DFT results

bare RuAl(110), O atom (in C2CoNO3; bonded to C, and to Ru of the surface) of reacted Co(CO)3(NO) (split into C2CoNO3 (on Al and Ru) and CO (on Ru)), coverage 1.00 per nm²
functional: RPBE ΔSCF on r2SCAN+rVV10 geometries
remark: its lab check passed, but had no case like this; other products may be lower
O 1s binding energy (referenced to the Fermi level, calibrated to one measured line): 530.90 eV

the reaction SiH3N(CH3)2* → SiH2N(CH3)2* + H* on Mo(321)
functional: r2SCAN+rVV10//rev-vdW-DF2
remark: the same calculation in rev-vdW-DF2 missed its lab check; it probably has a faster way to split
Ea from the adsorbed reactant: 0.05 eV
Ea,app (from the gas-phase reactant): -3.29 eV

stepped silicon (001)-(2×1) surface, rebonded SB edge structure, all other surface sites capped by H, reaction PH3(g) → PH2* + H* (dissociative adsorption; PH2 goes to the Si atom and H to the Ge atom) at two neighbouring rebonded atoms at a step's foot (bare Si and bare Ge), A = 4.73 nm² per surface cell
functional: r2SCAN+rVV10
remark: not checked against measurements
adsorption energy before reaction (negative if bound): -1.16 eV
energy change on going from the separated reactants to the product: -2.27 eV

Sb adatom on Co(0001)
functional: r2SCAN+rVV10
remark: this method missed its lab check on barriers; the program warned about an electronic state
surface migration energy by the hopping mechanism, easiest direction: 0.063 eV

gaseous LaMe2, name: dimethyllanthanum
functional: ωB97X-D3(BJ)
Hirshfeld partial charge on lanthanum: 0.65 e
q_Hirshfeld per Me ligand: -0.33 e
La Hirshfeld spin population: 0.96
Hirshfeld ρs per Me ligand: 0.02

Ruddlesden-Popper Sr3Ti2O7 in which La occupies 2 of the Sr sites and Sc occupies 2 of the Ti sites in each 2-formula-unit cell, lowest arrangement found, stress-free, space group P-1, the ideal Ruddlesden-Popper cell's axes a ≤ b, single domain at 0 K and fixed strain
functional: r2SCAN+rVV10 with PBEsol's Born charges and ε∞
remark: this method missed its lab check
secant permittivity along a between ±1 MV/cm: 57.9
induced dipole moment per unit volume along a at 1 MV/cm: 5.04 μC/cm2
stored energy density at 1 MV/cm along a: 2.27 J/cm³

the gas-phase dissociative electron attachment e⁻ + SnF3(NH2) → SnF2(NH2) + F⁻
functional: ωB97M-V//ωB97X-D3(BJ)
remark: not checked against measurements
thermodynamic energy threshold E_thr at 0 K: 1.31 eV

wurtzite GaN with Sc on 33.3% of the cation sites, with the dopants filling whole columns along c, stress-free, Ga32Sc16N48 cell, single domain
functional: r2SCAN+rVV10
remark: not checked against measurements
elastic modulus C11: 289 GPa
elastic modulus C12: 142 GPa
elastic modulus C13: 123 GPa
elastic modulus C33: 252 GPa
elastic modulus C44: 77 GPa

reaction Ti(N(CH3)2)4(g) + 4 SiH3Cl(g) → TiSi2(s) + 4 CH3NCH2(g) + 2 SiCl2(g) + 8 H2(g)
functional: rev-vdW-DF2
remark: this method missed its lab check, putting depositions too far uphill
reaction energy from total electronic energies: 7.17 eV
thermodynamic driving force as ΔG of reaction at 200 °C, each gas at 1 bar: 0.68 eV
thermodynamic driving force as ΔG of reaction at 300 °C, each gas at 1 bar: -0.47 eV
thermodynamic driving force as ΔG of reaction at 400 °C, each gas at 1 bar: -1.64 eV

HBr on free-standing monolayer MoS2 with 1/16 of the top-layer S atoms removed, adsorbed as the whole molecule, 0.72 per square nanometre
functional: r2SCAN+rVV10
net atoms-in-molecules (Bader) charge on the adsorbate: -0.05 e
adsorbate-induced shift of the vacuum level: 0.16 eV

cubic cadmium sulfide [F-43m, No. 216], tantalum interstitial
functional: r2SCAN with HSE06 band edges
remark: a lower state may be missing; a further charge may be stable
highest stable defect charge state: 5 e
lowest charge state that is stable: 0.00 e

amorphous In-Ga-Zn-O (In:Ga:Zn = 3:1:2), Ga atom (bonded to 4 O at 1.85 to 1.90 Å), quenched, defect-free, sample ID 1
functional: r2SCAN with semicore states
remark: such values missed their lab check; a learned potential made the glass
C_Q(⁷¹Ga): -17.6 MHz

aqueous Si-N scission with HF2⁻ as the etching species (Si(NH2)3-N(CH3)2 cluster for SiCN), microsolvated by 3 extra waters, 1 mol/L etchant, associative route
functional: ωB97M-V/SMD//B3LYP-D4
remark: this method missed its lab check
ΔG of the reactant complex vs. separated reactants (25 °C): 5.6 kJ/mol
Gibbs free energy of the first transition state (Si-F bond formation) relative to the separated reactants at 25 °C: 21.0 kJ/mol
free energy of the adduct intermediate relative to the isolated reactants at 25 °C: -25.7 kJ/mol
ΔG(isolated reactants → transition state 2) for cleavage of the Si–N bond at 25 °C: -15.9 kJ/mol
G_rel of the product complex (25 °C, reference: infinitely separated reactants): -38.0 kJ/mol

amorphous InGaZnO4, O atom (bonded to 1 In, 1 Ga and 1 Zn at 1.83 to 2.04 Å), defect-free, quenched sample 3
functional: r2SCAN with semicore states
remark: such values missed their lab check; a learned potential made the glass
¹⁷O QCC (C_Q): 4.53 MHz

platinum [Fm-3m, No. 225], suspended 1.25 nm diameter [111]-oriented nanowire, 55 atoms in one repeat length
functional: RPBE on rescaled PBEsol geometries
remark: not checked against measurements
energy ΔE above the bulk crystalline phase (T = 0 K): 0.502 eV atom⁻¹
(E − E_bulk)/A at 0 K (A the nominal surface area): 1.60 J/m²

initially bare Ni(100), after adsorbing 25.0 H per nm², removal of one surface atom as Ni(g), 0.96 nm² cell
functional: r2SCAN+rVV10
remark: not checked against measurements; a rebuilt layer, which a real surface needn't reach; an upper bound; its electronic state is in doubt
removal energy at the easiest site found, with any ligands taken from the surface: 5.32 eV

single-silanol-terminated (101) surface of α-cristobalite SiO2 with a hydroxyl density of 4.9 nm⁻², etch step (*O)3Hf(OH) + HF(g) → (*O)3HfF + H2O(g) (HF replacing OH; Hf in place of the reacting Si atom), simulation cell of 1.63 nm²
functional: r2SCAN+rVV10
remark: the saddle covers only a later part of the step; charges from the smooth valence density
QTAIM charge of the reacting Hf atom in the transition state: 2.63 e
QTAIM charge of the reacting O atom in the transition state: -1.36 e
QTAIM charge of the reacting F atom in the transition state: -0.72 e
QTAIM charge of the reacting H atom in the transition state: 0.67 e

intermediate in the aqueous cleavage of the Ge-O bond of Ge(OH)3-OSiH3 (a cluster model of SiGe's oxide) by H2PO4⁻, 3 further explicit waters, etchant at 1 mol/L, associative path; at this point: adduct
functional: ωB97M-V/SMD//B3LYP-D4
Ge(central)–O(leaving) Wiberg index: 0.56
charge of the central Ge in Knizia's intrinsic atomic orbital scheme: 1.73 e
charge of the departing O atom in the intrinsic atomic orbital basis: -0.99 e

rock salt AlN, stress-free
functional: r2SCAN+rVV10
volume per cation: 16.41 Å^3

α-Ga2O3 [R-3c], Ge on Ga's site, with the pure elements as reservoirs
functional: rev-vdW-DF2 with HSE06 band edges
remark: not checked against measurements
formation energy (EF = Eg/2): 0.14 eV
thermodynamically stable charge state at EF = E_VBM + Eg/2: 1 e

uncoated TiN(100) substrate, ordered monolayer of the carboxylic acid C9H18O2 (R-COOH → RCOO* + ½ H2, R = octyl), areal density 3.74 nm⁻², 1-molecule supercell
functional: BEEF-vdW on rev-vdW-DF2 geometries
remark: this kind of calculation missed its lab check; such changes were mostly too negative
WF shift vs. uncoated substrate: 0.28 eV

substitutional hafnium on an titanium site in a-TiN, site average
functional: RPBE on r2SCAN geometries
remark: not checked against measurements; a learned potential made the glass
substitutional formation energy referenced to bulk Hf and bulk Ti: 0.00 eV

sphalerite (zinc sulfide), sulfur divacancy (V_S–V_S), ground-state configuration in each charge state
functional: HSE06
remark: not checked against measurements
Ω_rel at q = 0: -28.7 Å^3
(dE_f/dε_∥)_min over orientations, (001) biaxial strain, tension positive, q = 0: 99 meV/%
largest (most positive or least negative) strain derivative of the formation energy among defect orientations, (001) biaxial tension, q = 0: 116 meV/%
strain sensitivity of the defect formation energy under [110] uniaxial tensile stress, signed minimum over orientations (q = 0): 29 meV/%
rate of change of the formation energy with uniaxial-stress tensile strain along [110], q = 0, highest value over orientations: 89 meV/%

WC [P-6m2], dissolved Cu, rich limits set by the pure elements or spontaneous vacancies, ignoring other compounds
functional: r2SCAN
remark: not checked against measurements
equilibrium Ea for interstitial diffusion from the ground-state site, W-rich: 5.69 eV
equilibrium Ea for interstitial diffusion from the ground-state site, C-rich: 6.15 eV